DFT results

Crystal  Space group  Case  Functional  Remark  Result
NdZnSn  P6_3/mmc, #194  (10-10) slab, terminated by 0.5 Nd (out of 2 Nd) over Zn (out of ZnSn), Sn (out of ZnSn), 1.5 Nd (out of 2 Nd) and ZnSn  DFT (r2SCAN)  -  surface energy per unit area 1.36 J/m^2
BaPdSb  P-6m2, #187  (10-10) slab, terminated by half a layer of Ba over Sb  r²SCAN+rVV10  -  E_vac − EF 2.72 eV
Sr3GeO5  P4/ncc  interstitial H, in the growth that favours it most  r²SCAN with HSE06 band edges  -  formation energy ΔEf with the Fermi level at the center of the bandgap 0.21 eV
L21 Co2NbAl  -  (100) slab, terminated by 2 Co over NbAl and, on the other side, terminated by NbAl over 2 Co  DFT (r2SCAN)  -  mean surface energy γ 3.01 J/m^2; tensile surface stress averaged over both faces and all in-plane directions 3.2 N/m
CaZrRuO6  P-31c, #163  (0001) slab, terminated by half a layer of Ca over 3 O  DFT (r2SCAN)  -  m_loc of the uppermost Ru sites 0.85 μB
MgCN2 (magnesium cyanamide)  P6_3/mmc, #194  (10-11) slab, terminated by half a layer of Mg over N, from the bulk band edges  DFT (r2SCAN)  -  EA 0.52 eV
KTlBr4  Pnna, #52  (101) slab, terminated by Br over Tl, Br, Br, Br and K, from the bulk band edges  r²SCAN+rVV10  -  ionisation energy 8.11 eV
Nb2PdS6  C2/m, #12  (20-1) slab, terminated by S over 2 S  r²SCAN+rVV10  -  work of cleavage 24.6 meV/Å²; direction-averaged surface stress (tensile positive) 0.2 N/m
PrRh2Ge2  I4/mmm  (001) surface, ending in half a plane of Pr over Ge  DFT (r2SCAN)  -  direction-averaged surface stress (tensile positive) 0.7 N/m
rhombohedral BiAlO3  R3c, #161  substitutional Sn on the Bi site  hybrid DFT (HSE06)  -  (-1/+1) transition level above the valence band 2.32 eV; (-1/+1) transition level below the conduction band 1.82 eV
MgP2O6 (magnesium metaphosphate)  C2/c, #15  substitutional C on the O site, site (0.08, 0.11, 0.15), multiplicity 8, Wyckoff letter f  r²SCAN with HSE06 band edges  -  PL FWHM (300 K, hole capture, initial charge -1) 0.82 eV
Sr2GaSiP  P2_1/m, #11  substitutional Li on the Sr site, Wyckoff 2e, x = 0.18, y = 0.25, z = 0.4  DD-RSH-CAM  -  (-1/0) acceptor level above the valence band 0.00 eV; (-1/0) acceptor level below the conduction band 0.42 eV
HfSiO4 (hafnium silicate)  I4_1/amd, #141  substitutional F on the O site, at the chemical potential limit most favorable to the defect  r²SCAN with HSE06 band edges  -  E_form at the VBM (q = +1) -3.30 eV; E_form at the VBM (q = -1) 7.49 eV
Ca2Sb2O7 (calcium pyroantimonate)  Imma, #74  substitutional Si on the Sb site, 4d position, fractional coordinates 0.25, 0.25, 0.75  r²SCAN with HSE06 band edges  further charges may be stable  (-1/0) acceptor level above the valence band 1.41 eV; (-1/0) acceptor level below the conduction band 2.38 eV
TbZn3  Pnma, #62  (101) slab, terminated by Zn over Tb  DFT (r2SCAN)  -  E_vac − EF 3.67 eV
monoclinic hafnium oxide  -  complex of substitutional W on the Hf site and a vacancy on the Hf sublattice  hybrid DFT (HSE06)  W_Hf–v_Hf can rearrange into a lower defect  total magnetic moment in charge state -2 0 μB; total magnetic moment in charge state -3 1 μB
MgHgSn2As4  I-4, #82  (110) slab, terminated by MgSnAs2 over HgSnAs2, from the bulk band edges  hybrid DFT (HSE06)  -  ionisation energy 5.15 eV
inverse spinel magnesium gallate  P4_122, #91  (110) slab, terminated by half a layer of Ga over MgGaO4, from the bulk band edges  DFT (r2SCAN)  -  ionisation energy 6.61 eV
sapphire (alumina)  -  complex of substitutional Y on the Al site and a vacancy on the O sublattice  hybrid DFT (HSE06)  -  binding energy of the complex (positive = bound) for EF at midgap 1.07 eV; binding energy of the complex (positive = bound) for EF at the CBM 1.83 eV; binding energy of the complex (positive = bound) for neutral pair from neutral constituents 0.83 eV
Cu3Cr4(PO4)6  P-1, #2  (001) slab, terminated by half a layer of O over Cr, from the bulk band edges  hybrid DFT (HSE06)  -  EA 4.26 eV
3R-silver gallium oxide  -  vacancy on the O sublattice  r²SCAN with HSE06 band edges  further charges may be stable  unpaired electron number in the q = +2 state 0.00; unpaired electron number in the q = +1 state 1; unpaired electron number in the q = 0 state 0.00
BaMgO2  Cmcm, #63  substitutional Li on the Mg site  r²SCAN with HSE06 band edges  further charges may be stable  unpaired electron number in the q = 0 state 1; unpaired electron number in the q = -1 state 0.00
Be2GeSiAs4  I-4, #82  substitutional Sb on the Ge site, at the chemical potential limit most favorable to the defect  r²SCAN with HSE06 band edges  -  E_form at the VBM (q = +1) 0.24 eV; E_form at the VBM (q = 0) 1.44 eV
Ba2SrWO6  C2/m, #12  substitutional La on the Ba site  r²SCAN with HSE06 band edges  further charges may be stable  zero-phonon line energy E_ZPL for capture of a hole by the defect with charge 0 3.68 eV; reorganization energy for hole capture by the q = 0 defect 0.95 eV; average phonon energy ⟨ħω⟩ for hole trapping at a defect of charge 0 75 meV; lower bound on the Huang–Rhys factor S for hole capture in charge state 0 12.7; classical barrier for nonradiative hole capture in charge state 0 1.95 eV; photoluminescence peak energy for radiative recombination of a valence-band hole with the defect in charge state 0 2.73 eV
Mg2GaSbN4  Pmn21  Fe on Mg's site  r²SCAN with HSE06 band edges  -  PL FWHM (300 K, hole capture, initial charge 0) 0.40 eV
Zn3BeS4  P-43m, #215  (310) slab, terminated by Zn (out of ZnBe) over S (out of Zn2S2), ZnBe, S, ZnS2 (out of Zn2S2) and S, from the bulk band edges  hybrid DFT (HSE06)  -  ionisation energy 6.19 eV
Sb2O3  Pccn  interstitial O  r²SCAN with HSE06 band edges  further charges may be stable  (-2/0) transition level above the valence band 1.51 eV; (-2/0) transition level below the conduction band 1.68 eV
Sr6PN  C2/m, #12  -  r²SCAN+rVV10  -  minimum Sr–N interatomic distance 2.66 Å; minimum Sr–P interatomic distance 2.97 Å
CoPdSb2  P-3m1, #164  (10-11) slab, terminated by Sb over Pd  DFT (r2SCAN)  -  E_vac − EF 4.61 eV
LiZn(CO3)(OH)  Pmn2_1, #31  (010) slab, terminated by O over Zn  DFT (r2SCAN)  -  surface energy per unit area 0.70 J/m^2
chalcopyrite In0.5Ga0.5P  -  -  DFT (r2SCAN)  -  ΔEf -0.44 eV/atom
In2Se2S  I4_1md, #109  substitutional Ho on the In site  r²SCAN+rVV10 with HSE06 band edges  4f levels left out  (0/+1) donor level above the valence band 0.28 eV; (0/+1) donor level below the conduction band 2.07 eV; (-2/0) transition level above the valence band 2.07 eV; (-2/0) transition level below the conduction band 0.28 eV